Relaxed structures from a DFT study of InMe3 adsorbed on Co(0001), with a full layer of H in fcc hollows

They can include metastable forms and reference structures, such as a clean host or a free molecule. Learned potentials proposed many of the starting structures, and made any amorphous part.

A slab (C3Co64H25In, net moment 115.7 μB), relaxed in r2SCAN+rVV10 with the first 32 atoms held:
93
Lattice="9.8533 0 0 -4.9267 8.5332 0 0 0 28" pbc="T T F"
Co 0 1.422 5
Co 2.463 1.422 5
Co 4.927 1.422 5
Co 7.39 1.422 5
Co -1.232 3.555 5
Co 1.232 3.555 5
Co 3.695 3.555 5
Co 6.158 3.555 5
Co -2.463 5.689 5
Co 0 5.689 5
Co 2.463 5.689 5
Co 4.927 5.689 5
Co -3.695 7.822 5
Co -1.232 7.822 5
Co 1.232 7.822 5
Co 3.695 7.822 5
Co 1.232 0.711 7.001
Co 3.695 0.711 7.001
Co 6.158 0.711 7.001
Co 8.622 0.711 7.001
Co 0 2.844 7.001
Co 2.463 2.844 7.001
Co 4.927 2.844 7.001
Co 7.39 2.844 7.001
Co -1.232 4.978 7.001
Co 1.232 4.978 7.001
Co 3.695 4.978 7.001
Co 6.158 4.978 7.001
Co -2.463 7.111 7.001
Co 0 7.111 7.001
Co 2.463 7.111 7.001
Co 4.927 7.111 7.001
Co -0.026 1.437 9.054
Co 2.441 1.435 9.05
Co 4.903 1.437 9.053
Co 7.364 1.434 9.051
Co -1.254 3.57 9.053
Co 1.207 3.567 9.053
Co 3.669 3.57 9.053
Co 6.134 3.569 9.053
Co -2.488 5.7 9.053
Co -0.024 5.704 9.051
Co 2.439 5.702 9.052
Co 4.902 5.703 9.054
Co -3.719 7.836 9.052
Co -1.256 7.835 9.053
Co 1.208 7.835 9.053
Co 3.673 7.837 9.053
Co 1.196 0.729 11.029
Co 3.687 0.724 11.037
Co 6.126 0.713 11.043
Co 8.602 0.724 11.039
Co -0.024 2.857 11.038
Co 2.438 2.86 11.041
Co 4.898 2.866 11.022
Co 7.375 2.861 11.027
Co -1.255 4.992 11.039
Co 1.211 4.979 11.024
Co 3.671 4.99 11.045
Co 6.133 4.989 11.04
Co -2.488 7.112 11.021
Co -0.033 7.137 11.048
Co 2.451 7.125 11.018
Co 4.904 7.127 11.043
H 2.436 0.014 11.912
H 6.141 2.147 11.92
H 1.209 6.407 11.914
H 4.908 0.008 12.019
H 7.372 0.018 11.954
H 9.834 0.008 11.974
H 1.214 2.146 11.965
H 3.669 2.145 11.956
H 8.602 2.142 11.964
H -0.025 4.278 11.96
H 2.447 4.279 11.971
H 4.908 4.28 11.968
H 7.369 4.279 11.962
H -1.245 6.406 11.968
H 3.678 6.408 11.965
H 6.135 6.411 11.962
H 2.399 0.949 14.284
H 7.139 1.636 14.267
H 5.647 2.602 14.318
H 0.438 5.714 14.267
H 2.022 6.521 14.292
H -2.62 7.707 14.285
In 0.042 8.452 14.514
C 2.803 0.038 14.728
C 6.158 1.732 14.733
C 1.02 6.515 14.723
H 2.575 0.051 15.797
H 6.305 1.902 15.803
H 1.11 6.304 15.792

A slab (C3Co64H25In, net moment 115.7 μB), relaxed in r2SCAN+rVV10 with the first 32 atoms held:
93
Lattice="9.8533 0 0 -4.9267 8.5332 0 0 0 28" pbc="T T F"
Co 0 1.422 5
Co 2.463 1.422 5
Co 4.927 1.422 5
Co 7.39 1.422 5
Co -1.232 3.555 5
Co 1.232 3.555 5
Co 3.695 3.555 5
Co 6.158 3.555 5
Co -2.463 5.689 5
Co 0 5.689 5
Co 2.463 5.689 5
Co 4.927 5.689 5
Co -3.695 7.822 5
Co -1.232 7.822 5
Co 1.232 7.822 5
Co 3.695 7.822 5
Co 1.232 0.711 7.001
Co 3.695 0.711 7.001
Co 6.158 0.711 7.001
Co 8.622 0.711 7.001
Co 0 2.844 7.001
Co 2.463 2.844 7.001
Co 4.927 2.844 7.001
Co 7.39 2.844 7.001
Co -1.232 4.978 7.001
Co 1.232 4.978 7.001
Co 3.695 4.978 7.001
Co 6.158 4.978 7.001
Co -2.463 7.111 7.001
Co 0 7.111 7.001
Co 2.463 7.111 7.001
Co 4.927 7.111 7.001
Co -0.024 1.436 9.053
Co 2.438 1.435 9.054
Co 4.902 1.437 9.052
Co 7.367 1.435 9.053
Co -1.256 3.571 9.053
Co 1.208 3.571 9.053
Co 3.671 3.569 9.052
Co 6.133 3.569 9.052
Co -2.486 5.701 9.053
Co -0.025 5.703 9.057
Co 2.438 5.702 9.053
Co 4.902 5.705 9.054
Co -3.72 7.837 9.053
Co -1.254 7.835 9.053
Co 1.205 7.835 9.053
Co 3.671 7.836 9.053
Co 1.209 0.726 11.039
Co 3.667 0.73 11.029
Co 6.14 0.729 11.028
Co 8.598 0.725 11.038
Co 2.442 2.85 11.028
Co -0.024 2.854 11.034
Co 4.903 2.858 11.046
Co 7.365 2.851 11.027
Co -1.248 4.996 11.04
Co 1.201 4.996 11.037
Co 3.679 4.993 11.028
Co 6.128 4.993 11.029
Co -2.49 7.126 11.032
Co -0.024 7.116 11.041
Co 2.443 7.127 11.034
Co 4.903 7.123 11.039
H 4.906 0.015 11.929
H 2.446 4.276 11.924
H 7.366 4.277 11.928
H 2.445 0.01 11.961
H 7.369 0.009 11.962
H 9.833 0.012 11.962
H 1.21 2.147 11.963
H 3.678 2.146 11.969
H 6.135 2.146 11.967
H 8.603 2.147 11.962
H -0.021 4.264 11.968
H 4.907 4.274 11.969
H -1.263 6.418 11.972
H 1.223 6.419 11.969
H 3.672 6.412 11.963
H 6.14 6.411 11.961
H -1.859 3.621 14.273
H 1.786 3.631 14.263
H -2.757 5.156 14.272
H 2.673 5.172 14.263
H -0.933 8.332 14.273
H 0.845 8.331 14.275
In -0.043 5.71 14.484
C -1.916 4.618 14.711
C 1.837 4.627 14.703
C -0.045 7.877 14.712
H -2.101 4.51 15.783
H 2.026 4.518 15.774
H -0.045 8.091 15.785

A slab (C3Co64H25In, net moment 115.7 μB), relaxed in r2SCAN+rVV10 with the first 32 atoms held:
93
Lattice="9.8533 0 0 -4.9267 8.5332 0 0 0 28" pbc="T T F"
Co 0 1.422 5
Co 2.463 1.422 5
Co 4.927 1.422 5
Co 7.39 1.422 5
Co -1.232 3.555 5
Co 1.232 3.555 5
Co 3.695 3.555 5
Co 6.158 3.555 5
Co -2.463 5.689 5
Co 0 5.689 5
Co 2.463 5.689 5
Co 4.927 5.689 5
Co -3.695 7.822 5
Co -1.232 7.822 5
Co 1.232 7.822 5
Co 3.695 7.822 5
Co 1.232 0.711 7.001
Co 3.695 0.711 7.001
Co 6.158 0.711 7.001
Co 8.622 0.711 7.001
Co 0 2.844 7.001
Co 2.463 2.844 7.001
Co 4.927 2.844 7.001
Co 7.39 2.844 7.001
Co -1.232 4.978 7.001
Co 1.232 4.978 7.001
Co 3.695 4.978 7.001
Co 6.158 4.978 7.001
Co -2.463 7.111 7.001
Co 0 7.111 7.001
Co 2.463 7.111 7.001
Co 4.927 7.111 7.001
Co -0.023 1.437 9.053
Co 2.439 1.436 9.052
Co 4.902 1.435 9.053
Co 7.366 1.435 9.053
Co -1.257 3.568 9.05
Co 1.206 3.571 9.055
Co 3.672 3.569 9.05
Co 6.134 3.571 9.053
Co -2.487 5.703 9.053
Co -0.023 5.704 9.053
Co 2.439 5.7 9.054
Co 4.9 5.703 9.053
Co -3.72 7.836 9.053
Co -1.256 7.834 9.053
Co 1.207 7.838 9.051
Co 3.671 7.835 9.052
Co 1.209 0.728 11.042
Co 3.67 0.713 11.019
Co 6.126 0.738 11.047
Co 8.609 0.725 11.016
Co 7.357 2.846 11.042
Co -0.02 2.858 11.042
Co 2.428 2.863 11.03
Co 4.919 2.856 11.037
Co -1.246 4.994 11.027
Co 1.208 4.991 11.039
Co 3.669 4.994 11.043
Co 6.13 5 11.021
Co -2.489 7.123 11.039
Co -0.023 7.124 11.04
Co 2.442 7.113 11.026
Co 4.902 7.123 11.044
H 7.366 0.007 11.913
H 3.669 2.149 11.913
H 7.373 4.279 11.919
H 2.439 0.01 11.96
H 4.915 0.006 11.965
H 9.837 0.008 11.962
H 1.213 2.141 11.976
H 6.14 2.142 12.021
H 8.601 2.154 11.954
H -0.02 4.276 11.966
H 2.445 4.279 11.966
H 4.9 4.276 11.955
H -1.254 6.413 11.962
H 1.208 6.412 11.962
H 3.678 6.414 11.974
H 6.139 6.414 11.967
H 8.401 0.411 14.243
H 3.649 0.986 14.233
H 3.509 2.755 14.327
H -1.733 4.047 14.307
H 6.51 4.8 14.258
H 2.018 7.927 14.307
In 6.19 2.059 14.519
C 7.43 0.278 14.721
C 4.027 1.883 14.726
C 7.114 4.022 14.728
H 7.598 0.107 15.788
H 3.797 1.807 15.791
H 7.186 4.246 15.795

A slab (C3Co64H25In, net moment 115.7 μB), relaxed in r2SCAN+rVV10 with the first 32 atoms held:
93
Lattice="9.8533 0 0 -4.9267 8.5332 0 0 0 28" pbc="T T F"
Co 0 1.422 5
Co 2.463 1.422 5
Co 4.927 1.422 5
Co 7.39 1.422 5
Co -1.232 3.555 5
Co 1.232 3.555 5
Co 3.695 3.555 5
Co 6.158 3.555 5
Co -2.463 5.689 5
Co 0 5.689 5
Co 2.463 5.689 5
Co 4.927 5.689 5
Co -3.695 7.822 5
Co -1.232 7.822 5
Co 1.232 7.822 5
Co 3.695 7.822 5
Co 1.232 0.711 7.001
Co 3.695 0.711 7.001
Co 6.158 0.711 7.001
Co 8.622 0.711 7.001
Co 0 2.844 7.001
Co 2.463 2.844 7.001
Co 4.927 2.844 7.001
Co 7.39 2.844 7.001
Co -1.232 4.978 7.001
Co 1.232 4.978 7.001
Co 3.695 4.978 7.001
Co 6.158 4.978 7.001
Co -2.463 7.111 7.001
Co 0 7.111 7.001
Co 2.463 7.111 7.001
Co 4.927 7.111 7.001
Co -0.023 1.436 9.051
Co 2.442 1.438 9.054
Co 4.901 1.435 9.052
Co 7.366 1.437 9.054
Co -1.255 3.567 9.053
Co 1.206 3.57 9.053
Co 3.671 3.57 9.053
Co 6.136 3.57 9.053
Co -2.488 5.705 9.051
Co -0.024 5.702 9.052
Co 2.44 5.703 9.054
Co 4.902 5.701 9.053
Co -3.719 7.835 9.053
Co -1.255 7.836 9.053
Co 1.21 7.837 9.053
Co 3.671 7.837 9.053
Co 1.221 0.726 11.028
Co 3.663 0.715 11.048
Co 6.141 0.725 11.034
Co 8.586 0.731 11.033
Co -0.027 2.861 11.042
Co 2.437 2.866 11.025
Co 4.908 2.862 11.027
Co 7.368 2.857 11.038
Co -1.253 4.98 11.022
Co 1.208 4.991 11.044
Co 3.67 4.99 11.039
Co 6.135 4.995 11.041
Co -2.496 7.137 11.049
Co -0.013 7.125 11.018
Co 2.44 7.128 11.044
Co 4.904 7.113 11.023
H 4.91 0.02 11.95
H 9.823 0.014 11.914
H 3.674 2.145 11.931
H -1.257 6.408 11.914
H 2.449 0.005 12.012
H 7.371 0.01 11.976
H 6.138 2.144 11.958
H 8.605 2.146 11.97
H 1.208 2.151 11.952
H -0.016 4.28 11.969
H 2.444 4.279 11.97
H 4.906 4.281 11.961
H 7.364 4.278 11.958
H 1.215 6.408 11.965
H 3.672 6.412 11.962
H 6.147 6.41 11.974
H 5.103 1.366 14.25
H 0.324 0.979 14.268
H 3.686 2.437 14.342
H -1.874 5.575 14.258
H -0.244 6.285 14.263
H 5.052 7.745 14.306
In -2.102 8.333 14.506
C 0.672 0.055 14.731
C 4.138 1.525 14.732
C -1.24 6.341 14.706
H 0.448 0.104 15.799
H 4.312 1.661 15.803
H -1.149 6.127 15.774

A slab (C3Co64H25In, net moment 98.7 μB), relaxed in rev-vdW-DF2 with the first 32 atoms held:
93
Lattice="9.8918 0 0 -4.9459 8.5665 0 0 0 28.1092" pbc="T T F"
Co 0 1.428 5.019
Co 2.473 1.428 5.019
Co 4.946 1.428 5.019
Co 7.419 1.428 5.019
Co -1.237 3.569 5.019
Co 1.237 3.569 5.019
Co 3.709 3.569 5.019
Co 6.182 3.569 5.019
Co -2.473 5.711 5.019
Co 0 5.711 5.019
Co 2.473 5.711 5.019
Co 4.946 5.711 5.019
Co -3.709 7.853 5.019
Co -1.237 7.853 5.019
Co 1.237 7.853 5.019
Co 3.709 7.853 5.019
Co 1.237 0.714 7.028
Co 3.709 0.714 7.028
Co 6.182 0.714 7.028
Co 8.656 0.714 7.028
Co 0 2.855 7.028
Co 2.473 2.855 7.028
Co 4.946 2.855 7.028
Co 7.419 2.855 7.028
Co -1.237 4.997 7.028
Co 1.237 4.997 7.028
Co 3.709 4.997 7.028
Co 6.182 4.997 7.028
Co -2.473 7.139 7.028
Co 0 7.139 7.028
Co 2.473 7.139 7.028
Co 4.946 7.139 7.028
Co -0.001 1.428 9.048
Co 2.47 1.428 9.047
Co 4.944 1.429 9.047
Co 7.418 1.428 9.046
Co -1.238 3.571 9.048
Co 1.235 3.571 9.048
Co 3.708 3.57 9.047
Co 6.18 3.57 9.047
Co -2.474 5.711 9.048
Co -0.002 5.712 9.048
Co 2.471 5.711 9.048
Co 4.944 5.713 9.046
Co -3.711 7.854 9.048
Co -1.237 7.853 9.048
Co 1.234 7.853 9.048
Co 3.708 7.854 9.048
Co 1.235 0.715 11.032
Co 3.705 0.718 11.026
Co 6.182 0.717 11.026
Co 8.653 0.715 11.032
Co -0.002 2.853 11.026
Co 2.472 2.854 11.026
Co 4.944 2.857 11.032
Co 7.415 2.854 11.026
Co -1.236 5 11.033
Co 1.231 5 11.033
Co 3.71 4.998 11.026
Co 6.177 4.999 11.026
Co -2.478 7.142 11.026
Co -0.002 7.137 11.033
Co 2.474 7.142 11.026
Co 4.944 7.139 11.032
H 4.94 0.006 11.936
H 2.471 4.285 11.936
H 7.41 4.285 11.936
H 2.469 0.002 11.953
H 7.412 0.002 11.953
H 9.886 0.003 11.955
H 1.231 2.147 11.953
H 3.705 2.145 11.955
H 6.176 2.145 11.954
H 8.65 2.146 11.953
H -0.006 4.277 11.955
H 4.941 4.286 11.955
H -1.249 6.432 11.954
H 1.239 6.433 11.955
H 3.703 6.427 11.953
H 6.179 6.427 11.953
H -1.847 3.626 14.321
H 1.811 3.626 14.323
H -2.745 5.18 14.318
H 2.708 5.18 14.324
H -0.914 8.349 14.318
H 0.881 8.348 14.321
In -0.018 5.718 14.57
C -1.91 4.626 14.769
C 1.873 4.626 14.773
C -0.018 7.903 14.77
H -2.108 4.514 15.847
H -0.02 8.131 15.847
H 2.069 4.512 15.851

A slab (C3Co64H25In, net moment 100.5 μB), relaxed in vdW-DF2 with the first 32 atoms held:
93
Lattice="10.2031 0 0 -5.1016 8.8362 0 0 0 28.994" pbc="T T F"
Co 0 1.472 5.178
Co 2.55 1.472 5.178
Co 5.102 1.472 5.178
Co 7.652 1.472 5.178
Co -1.276 3.681 5.178
Co 1.276 3.681 5.178
Co 3.826 3.681 5.178
Co 6.377 3.681 5.178
Co -2.55 5.891 5.178
Co 0 5.891 5.178
Co 2.55 5.891 5.178
Co 5.102 5.891 5.178
Co -3.826 8.1 5.178
Co -1.276 8.1 5.178
Co 1.276 8.1 5.178
Co 3.826 8.1 5.178
Co 1.276 0.736 7.25
Co 3.826 0.736 7.25
Co 6.377 0.736 7.25
Co 8.928 0.736 7.25
Co 0 2.945 7.25
Co 2.55 2.945 7.25
Co 5.102 2.945 7.25
Co 7.652 2.945 7.25
Co -1.276 5.155 7.25
Co 1.276 5.155 7.25
Co 3.826 5.155 7.25
Co 6.377 5.155 7.25
Co -2.55 7.363 7.25
Co 0 7.363 7.25
Co 2.55 7.363 7.25
Co 5.102 7.363 7.25
Co -0.003 1.473 9.334
Co 2.547 1.474 9.333
Co 5.099 1.475 9.333
Co 7.65 1.473 9.332
Co -1.278 3.683 9.332
Co 1.272 3.683 9.332
Co 3.824 3.683 9.333
Co 6.373 3.683 9.333
Co -2.554 5.892 9.332
Co -0.003 5.892 9.329
Co 2.548 5.892 9.332
Co 5.098 5.893 9.333
Co -3.83 8.102 9.334
Co -1.279 8.101 9.332
Co 1.273 8.101 9.332
Co 3.824 8.102 9.334
Co 1.271 0.739 11.383
Co 3.819 0.741 11.377
Co 6.374 0.741 11.377
Co 8.922 0.739 11.383
Co -0.005 2.945 11.378
Co 2.547 2.945 11.378
Co 5.097 2.948 11.383
Co 7.647 2.945 11.377
Co -1.278 5.158 11.375
Co 1.268 5.158 11.375
Co 3.824 5.157 11.378
Co 6.369 5.157 11.377
Co -2.558 7.367 11.377
Co -0.005 7.363 11.376
Co 2.548 7.367 11.378
Co 5.097 7.365 11.383
H 2.543 0.003 12.273
H 5.093 0.004 12.255
H 7.642 0.003 12.274
H 10.195 0.005 12.274
H 1.266 2.216 12.274
H 3.818 2.214 12.274
H 6.368 2.214 12.274
H 8.92 2.215 12.274
H -0.01 4.421 12.269
H 2.542 4.423 12.257
H 5.093 4.422 12.274
H 7.644 4.423 12.255
H -1.284 6.632 12.271
H 1.267 6.634 12.27
H 3.815 6.631 12.274
H 6.37 6.631 12.273
H -1.935 3.855 14.824
H 1.761 3.859 14.826
H -2.828 5.4 14.819
H 2.652 5.405 14.828
H -0.981 8.602 14.817
H 0.803 8.603 14.826
In -0.089 5.954 15.186
C -2.03 4.832 15.298
C 1.852 4.835 15.303
C -0.091 8.196 15.298
H -2.279 4.692 16.353
H 2.098 4.693 16.357
H -0.097 8.481 16.352
